Computed values

With HSE06 ΔSCF on r2SCAN+rVV10 geometries, we obtain for a surface Hf atom (bonded to 6 O, and to F of the adsorbate; 3.1 Å below the adsorbate-free surface's top heavy atom) beside intact adsorbed WF6 on amorphous HfO2 with 6.7 OH groups/nm² (θ = 0.84 nm⁻²) (remark: its lab check passed, but had no case like this; one small patch, and a learned potential made the glass; partly dissociated, with a bond stretched by over 18%; a bond of the surface opens; less sure for a transition metal in a compound) a ΔEB(Hf 4f7/2) relative to the substrate line of 0.78 eV.
With HSE06 ΔSCF on r2SCAN+rVV10 geometries, we obtain for a Hf atom (bonded to 4 Cl, and to F of the surface) of intact adsorbed HfCl4 on amorphous SiO2 with 4.1 F per nm² (coverage 0.69 per nm²) (remark: not checked against measurements; one small patch, and a learned potential made the glass; the surface is metastable, as it has a lower form; less sure for a transition metal in a compound) a Hf 4f7/2 chemical shift referenced to the hafnium atom bonded to 4 Cl in the free HfCl4 molecule of -0.62 eV.